DFT results

When an Ir/F-terminated diamond (110) stack is calculated with r2SCAN with HSE06 band edges (remark: this method failed its lab check), the Schottky barrier Φ$_{n}$ is 1.96 eV and the Schottky barrier Φ$_{p}$ is 3.33 eV.

When Cd0.25Mg0.75S0.3125Se0.6875/In0.375Ga0.625As0.8125Sb0.1875 on InP(110) is calculated with HSE06 with spin–orbit coupling, the valence band offset (first layer relative to the second layer) is -1.909 eV, the calculated bandgap of the first layer is 3.036 eV and the calculated bandgap of the second layer is 0.523 eV.

We ran r2SCAN+rVV10 on Fd-3m ZnFe2O4(100) on Pm-3m KZnF3(100) and found that its W$_{sep}$ is 1.64 J/m², its closest atomic contact across the interface is 1.85 angstrom and its interfacial dipole shift is 1.68 eV.

When the junction between β-Ga$_{2}$O$_{3}$ and β-(Al$_{x}$In$_{1-x}$)$_{2}$O$_{3}$ (x = 0.75), (010) orientation, at the in-plane lattice constant of β-Al$_{0.5}$In$_{0.25}$Ga$_{1.25}$O$_{3}$ is calculated with a dielectric-dependent hybrid with spin–orbit coupling (remark: this method failed a lab check: barrier for holes), the valence band offset (first layer relative to the second layer) is 0.233 eV.